DFT results

1. In2UCl6 (P21/c): r²SCAN+U NN U–Cl separation 2.62 Å, NN In–Cl separation 3.09 Å
2. Fe2TiO4 (C2/c): r²SCAN+U valence band effective density of states N_v at 300 K 1.9e+20 per cm³, energy offset ΔE to the next same-spin valence band 0.23 eV, energy distance to the opposite-spin VBM 0.06 eV
3. Ti8CN3 (C2/m): r2SCAN average Ti Bader charge 0.98 e, average C Bader charge -2.10 e, average N Bader charge -1.88 e
4. YMn4Ga8 (I4/mmm): r2SCAN yttrium electric field gradient (V_zz) 5.75 ×10²¹ V/m², η of the EFG at Y 0.02, manganese electric field gradient (V_zz) -4.20 ×10²¹ V/m², η of the EFG at Mn 0.25, absolute value of the nuclear quadrupole coupling constant of manganese 33.5 MHz, maximum manganese nuclear quadrupole resonance (NQR) frequency 9.94 MHz
5. Rb(NH3)2Br (C2/c): r²SCAN+SOC energy separation of the spin-split valence bands 0.00 meV, coefficient α of the SOC-induced valence-band spin splitting 0.00 eV Å, SOC-induced conduction-band spin splitting 0.00 meV, k-linear conduction-band spin-splitting coefficient 0.00 eV Å
6. LaCoAl3 (Pnma): r2SCAN maximum spin moment within an atomic sphere 0.72 μB
7. MgAl2TiO6 (R3): r2SCAN computed band gap 3.90 eV
8. FePtAl (Cmcm): r2SCAN μ_Fe 2.96 μB, μ_Pt 0.10 μB, μ_Al -0.06 μB
9. C7H10ClN3O3S (P-1): r²SCAN+rVV10 shifted to the HSE06 gap static index of refraction (electronic only) 1.70, optical permittivity ε_opt 2.88, n(589 nm) 1.73, birefringence Δn at long wavelengths 0.234, double refraction for 589 nm light 0.262, Abbe value 29
10. NbIr6Zn5 (Cmmm): r2SCAN wavelength of the reflectance dip 670 nm, reflectance at the dip minimum 48 %
11. SnP3 (R-3m): r2SCAN imaginary part of the dielectric constant due to interband transitions at 3 eV 15, imaginary part of the dielectric constant due to interband transitions at 5 eV 13
12. Ca2Ga3Al (Cm): r2SCAN heat of formation -0.52 eV atom⁻¹